Simulation summary

Crystal & Case & Method & Remark & Bond dissociation energy at 0 K [eV] \\
\hline
reaction InH$_{2}$I(g) → InHI(g) + H(g) & - & CCSD(T)//ωB97X-D3(BJ) & not checked against measurements & 2.89 \\
gas-phase Pt(PF$_{3}$)$_{3}$ fragmentation yielding Pt(PF$_{3}$)$_{2}$ and PF$_{3}$ & - & r2SCAN-D4//ωB97X-D3(BJ) & not checked against measurements & 1.50 \\
reaction SiH$_{2}$Cl(g) → SiHCl(g) + H(g) & - & ωB97M-V//ωB97X-D3(BJ) & not checked against measurements & 2.37 \\
gas-phase TiH$_{3}$(SH) fragmentation yielding TiH$_{3}$ and SH & - & B2GP-PLYP-D3(BJ)//ωB97X-D3(BJ) & not checked against measurements & 3.32 \\
the gas-phase dissociation FeI(CO) → FeI + CO & - & B2GP-PLYP-D3(BJ)//ωB97X-D3(BJ) & not checked against measurements; a ground state's spin is unsure & 1.97 \\
the gas-phase dissociation MoF2Cl3 → MoF2Cl2 + Cl & - & PBE0-D3(BJ)//ωB97X-D3(BJ) & not checked against measurements & 2.29 \\
gas-phase dissociation BH2Me → BHMe + H & - & CCSD(T)//ωB97X-D3(BJ) & not checked against measurements & 4.43 \\
gas-phase dissociation Hf(NMe2)2(NEtMe) → Hf(NMe2)(NEtMe) + NMe2 & - & PBE0-D3(BJ)//ωB97X-D3(BJ) & not checked against measurements & 3.86 \\
reaction GeBr$_{2}$I(g) → GeBrI(g) + Br(g) & - & ωB97M-V//ωB97X-D3(BJ) & not checked against measurements & 1.48 \\
gas-phase dissociation SnMe(NMe2) → SnMe + NMe2 & - & CCSD(T)//ωB97X-D3(BJ) & not checked against measurements & 2.82 \\
gas-phase GaCl$_{2}$(AsH$_{3}$) fragmentation yielding GaCl$_{2}$ and AsH$_{3}$ & - & ωB97M-V//ωB97X-D3(BJ) & not checked against measurements & 0.32 \\
gas-phase dissociation SiF3(Me-amd) → SiF2(Me-amd) + F & Me-amd: N,N'-dimethylacetamidinato & r2SCAN-D4//ωB97X-D3(BJ) & not checked against measurements & 6.74 \\
gas-phase dissociation PH2(OSiMe3) → PH(OSiMe3) + H & - & r2SCAN-D4//ωB97X-D3(BJ) & not checked against measurements & 3.10 \\
reaction ScCl$_{3}$(PH$_{3}$)(g) → ScCl$_{2}$(PH$_{3}$)(g) + Cl(g) & - & CCSD(T)//ωB97X-D3(BJ) & not checked against measurements & 5.51 \\
gas-phase dissociation SiH3(SMe) → SiH2(SMe) + H & - & ωB97M-V//ωB97X-D3(BJ) & not checked against measurements & 3.82 \\
gas-phase B(OH)$_{2}$ fragmentation yielding B(OH) and OH & - & PBE0-D3(BJ)//ωB97X-D3(BJ) & not checked against measurements & 4.38 \\
gas-phase SeH(NCO) fragmentation yielding SeH and NCO & - & ωB97M-V//ωB97X-D3(BJ) & not checked against measurements & 2.43 \\
gas-phase dissociation Ru(dmpd) → Ru + dmpd & dmpd: 2,4-dimethylpentadienyl & PBE0-D3(BJ)//ωB97X-D3(BJ) & not checked against measurements; an atom's spin-orbit lowering may be too small & 2.88 \\
gas-phase dissociation PhCOOH → C7H5O2 (SMILES [O]C(=O)c1ccccc1) + H & parent molecule: benzoic acid & ωB97M-V//ωB97X-D3(BJ) & not checked against measurements & 4.69 \\
gas-phase Zn(OAc)$_{2}$ fragmentation yielding Zn(OAc) and OAc & - & ωB97M-V//ωB97X-D3(BJ) & not checked against measurements & 4.52 \\
reaction NbF$_{5}$(C$_{2}$H$_{4}$)(g) → NbF$_{4}$(C$_{2}$H$_{4}$)(g) + F(g) & - & B2GP-PLYP-D3(BJ)//ωB97X-D3(BJ) & not checked against measurements & 5.21 \\
gas-phase dissociation BEt2Cl → BEtCl + C2H5 & - & r2SCAN-D4//ωB97X-D3(BJ) & not checked against measurements & 3.95 \\
the gas-phase dissociation RuBr2(CO) → RuBr2 + CO & - & B2GP-PLYP-D3(BJ)//ωB97X-D3(BJ) & not checked against measurements & 1.51 \\
the gas-phase dissociation VO2Br → VOBr + O & - & CCSD(T)//ωB97X-D3(BJ) & not checked against measurements; some of this molecule's thresholds have a large triples correction & 5.79 \\